- cesium manganese tin chloride (CsMnSn2Cl8) [P-1]: r²SCAN+U+rVV10 saturation magnetic polarisation Js 0.13 T
- Ba2In3Sn intermetallic [Cm]: r2SCAN (remark: metallic, and in good metals electrons carry most of the heat) electronic thermal conductivity κe at room temperature estimated using the Wiedemann-Franz law 6.1 W/(m K), B/G 1.82, compressional wave velocity 3.05 km s⁻¹, shear sound velocity 1.72 km s⁻¹, Debye sound velocity vD 1.91 km s⁻¹, Debye temperature 177 K, minimum lattice contribution to the thermal conductivity 0.35 W/(m K)
- Ca2Ni7 [R-3m]: r2SCAN mean Ca Bader volume 12.3 Å^3, mean Ni Bader volume 14.4 Å^3
- sodium silver osmium chloride (NaAg2OsCl8) [P2/m]: r²SCAN+rVV10 Ag-4d N(EF) per eV per Ag atom 0.35, Os-5d N(EF) per eV per Os atom 0.36, Cl-3p N(EF) per eV per Cl atom 0.16
- silver vanadium selenide (AgV4Se8) [F-43m]: r2SCAN total magnetic moment per atom 0.48 μB/atom
- C7H4N2F2 [P-1]: r²SCAN+rVV10 mean C Bader volume 9.4 Å^3, mean H Bader volume 5.5 Å^3, mean N Bader volume 20.0 Å^3, mean F Bader volume 14.5 Å^3
- Ti6NbZn5 [Cmmm]: r2SCAN (remark: metallic, and in good metals electrons carry most of the heat) B/G 3.96, compressional wave velocity 5.11 km s⁻¹, shear sound velocity 2.22 km s⁻¹, Debye sound velocity vD 2.51 km s⁻¹, Debye temperature 298 K, minimum lattice contribution to the thermal conductivity 0.85 W/(m K)
- cesium magnesium mercury telluride (Cs2MgHg2Te4) [C2/m]: r²SCAN+rVV10 hull distance 39 meV per atom, cohesive energy (E_coh) 2.44 eV per atom, D_calc 6.17 g cm⁻³, SOC-corrected formation energy -0.793 eV per atom
- thorium plutonium oxide (ThPu2O6) [P-3m1]: r2SCAN total magnetic moment per atom 0.89 μB/atom
- lanthanum gallium silicide (La12GaSi5) [Immm]: r2SCAN modulus of rigidity 21.3 GPa, E 54.9 GPa, Poisson's coefficient ν 0.29, D_calc 5.75 g cm⁻³, bulk modulus B 42.8 GPa, universal anisotropy factor AU 0.16
- C16H12N6O2 [P2_1/c]: HSE06 theoretical min. direct gap 4.51 eV, theoretical band gap with SOC 4.28 eV
- Mg9ZnGa2 intermetallic [P4/mmm]: r2SCAN bandwidth of hyperbolic dispersion 0.00 eV, mean interband ε″ (800–2500 nm) 50